* polar Pca21 HfO2 containing 6.25 Al atoms per 100 cation sites and 1.56 compensating vacancies per 100 O sites (dopants successively filling adjacent cation sheets normal to [001]), supercell of Hf30Al2O63, σij = 0 for all components: r²SCAN+rVV10 (remark: not checked against measurements) VRH bulk modulus 210 GPa, G_VRH 108 GPa
* gas-phase dissociation SiH3(StBu) → SiH3 + StBu: CCSD(T)//ωB97X-D3(BJ) (remark: not checked against measurements) ΔE_diss(0 K) 3.60 eV